- Ni2AsBi (space group P-6m2), (11-20) surface, 3.8 Å film: PET-OMat-S (machine-learned potential) surface energy 0.4 J/m²
- FeB-type SiTi(010) (space group Pnma), thickness t = 3.6 Å: GGA-PBEsol surface energy 2.2 J/m²
- BiLiPd₂(110) (space group Fm3̄m), thickness t = 6.8 Å: GGA-PBE (remark: doubtful: it includes the strain energy of another functional's geometry) surface energy 0.7 J/m²
- ReRu(101̄0) (space group P3̄m1), thickness t = 9.5 Å: GGA-PBE surface energy 2.9 J/m²